Computed values

tetragonal PtPdZnGa in P4mm was studied in r²SCAN, where its bulk modulus equals 177 GPa.

trigonal ScAl₆BN₈ in P3m1 was studied in DD-r²SCANH, where its theoretical Eg (direct) equals 5.080 eV.

tetragonal TaCo in P4/nmm was studied in PBEsol+DMFT, where its largest screened d-shell local moment in the paramagnetic phase equals 0.335 μ_B, its highest instantaneous on-site magnetic moment of the d electrons equals 1.458 μ_B and its mass enhancement m*/m equals 1.450.

Within BEEF-vdW, rhombohedral Ga₅N₂PSb₂ in R3m is found to have a volume per atom of 20.7 Å^3/atom.